Simulation summary

adsorbate-free TiN(100) versus a-Si3N4 with coverages of 4.3 NH2 nm⁻² and 4.3 NH nm⁻², initial uptake of bis(cyclopentadienyl)ruthenium after the inhibitor trimethoxy(propyl)silane (100 Pa; a layer with a one-molecule gap in each cell wherever it stays), precursor partial pressure 10 Pa by transition-state theory on r²SCAN+rVV10 (no better than guessing on published processes) (remark: this method missed its lab check on sticking probabilities; first steps on ideal surfaces, not a film's selectivity; one patch of a glass that a learned potential made; the limits are for a further step that takes 1 s or no time; the slab has a lower form; this approach missed its lab check on selectivity) -> lower limit of log10 of the uptake rate on TiN(100) over that on Si3N4 at 250 °C 11.1, lower limit of log10 of the uptake rate on TiN(100) over that on Si3N4 at 350 °C 9.5, upper limit of log10 of the uptake rate on TiN(100) over that on Si3N4 at 250 °C 16.0, upper limit of log10 of the uptake rate on TiN(100) over that on Si3N4 at 350 °C 13.6